Cr2OSeBr2 (Pmmn), at 1 GPa by vdW-DF-cx => calculated band gap Eg 0.00 eV
K₃AuSn₄ (Pmmn, No. 59) by HSE06 hybrid DFT => calculated band gap Eg 0.96 eV
MgCdGe2O4 (Pmm2) by rSCAN => calculated band gap Eg 0.54 eV
PbHfS₃ (Pm3̄m, No. 221) by sX-LDA => calculated band gap Eg 0.84 eV